DFT results

InGa3Al2N6 (indium gallium aluminum nitride) (Cm, no. 8), -2% [100] uniaxial strain / DFT-PBEsol / m_e*: 0.20 m₀
Ga3InSe3S (P3m1, no. 156), biaxial ε_∥ = -1.2%, (0001) plane / DFT (LDA) / m_e*: 0.11 m₀
ordered Si0.5Ge0.5 (Imm2, no. 44) / PW91 / m_e*: 0.26 m₀
NaAuF4 (I4/mcm) / DFT-PBEsol (remark: doubtful) / m_e*: 2.32 m₀
Y2O3 (yttrium oxide) (R-3c, no. 167) / DFT-PBEsol / m_e*: 0.48 m₀
Pb2SnTiO6 (lead tin titanium oxide) (P4/mmm, no. 123) / LAK (remark: doubtful) / m_e*: 0.83 m₀
GeBi2Sb2Te7 (P-3m1, no. 164) / DFT (r2SCAN) / m_e*: 0.14 m₀
MgCd4ZnTe6 (magnesium cadmium zinc telluride) (Cm, no. 8), +1% biaxial strain in (001), no Poisson relaxation / DFT (LDA) / m_e*: 0.06 m₀
Cd2HgZnS4 (cadmium mercury zinc sulfide) (P3m1, no. 156), +1.6% biaxial strain in (0001), no Poisson relaxation / DFT-PBE / m_e*: 0.09 m₀
B3PAsSb (Imm2) / DFT-PBEsol / m_e*: 0.32 m₀
AlFeN2O8 (C2, no. 5) / DFT-PBE (remark: doubtful) / m_e*: 4.84 m₀
ordered SnS1.75Se0.25 (R3m, no. 160), -1% [0001] uniaxial strain / DFT-PBE / m_e*: 0.43 m₀
GeSiS4 (I-4), +3.6% uniaxial strain along [110] / WC / m_e*: 0.72 m₀
GaBP2 (R3m, no. 160) / SCAN / m_e*: 0.37 m₀
ordered Ge2.5Sn0.5N4 (Pm, no. 6), biaxial ε_∥ = +0.5%, (100) plane / DFT (r2SCAN) / m_e*: 0.22 m₀
Sn3PO4F3 (R3), +0.8% uniaxial strain along [1-100] / DFT-PBE (remark: doubtful) / m_e*: 0.85 m₀
Ca2Mg2OF6 (Pmmn), +2% biaxial strain in the (001) plane / PBE+D3(BJ) / m_e*: 0.50 m₀
ordered ZnS0.75Se0.25 (Pm, no. 6) / DFT-PBEsol / m_e*: 0.15 m₀
Pb2HfTiO6 (lead hafnium titanium oxide) (I4/m, no. 87) / DFT (r2SCAN) (remark: doubtful) / m_e*: 0.92 m₀
moganite (SiO2) (C2/c), -1% uniaxial strain along [001] / mBJ / m_e*: 0.57 m₀; vs experiment: SiO2 (amorphous): electron mass 0.5 m_e (film, tunnelling effective mass, thermally grown thin oxide, Fowler-Nordheim tunnelling)
CdZnTeSe (R3m), +3.6% shear strain between [1-100] and [0001] / DFT-PBEsol / m_e*: 0.07 m₀
TiSn3S3Se5 (P3m1), -0.5% biaxial strain in the (0001) plane / PBE+D3(BJ) (remark: doubtful: the gap is so narrow that the bands may be inverted) / m_e*: 0.77 m₀
CsRbSnCl6 (cesium rubidium tin chloride) (F-43m, no. 216) / DFT-PBE / m_e*: 0.63 m₀
hexagonal BN, pressure: 3 GPa / GLLB-SC / m_e*: 0.57 m₀
HfGeSi2O8 (Pm, no. 6) / DFT-PBE / m_e*: 0.58 m₀
ordered Sn0.125Si0.875C (Pm, no. 6), +1.5% biaxial strain in (001), no Poisson relaxation / GFN1-xTB (tight binding) / m_e*: 0.60 m₀
NaCrMn3O8 (P-1) / DFT-PBE (remark: doubtful: the gap is so narrow that the bands may be inverted) / m_e*: 2.18 m₀
Y2GaAl3N6 (yttrium gallium aluminum nitride) (P3m1, no. 156) / rSCAN / m_e*: 0.45 m₀
ordered AlP0.875As0.125 (R3m, no. 160) / DFT-PBE / m_e*: 0.33 m₀
B4SbP3 (P-43m, no. 215), biaxial ε_∥ = +3%, (110) plane / GFN1-xTB (tight binding) / m_e*: 0.15 m₀
Li2PbGeS4 (I-4), on the lattice of Li2PbGeSe4 / DFT-PBEsol / m_e*: 1.13 m₀
PbCaZr2O6 (lead calcium zirconium oxide) (I-42m, no. 121) / DFT-PBEsol (remark: doubtful) / m_e*: 0.50 m₀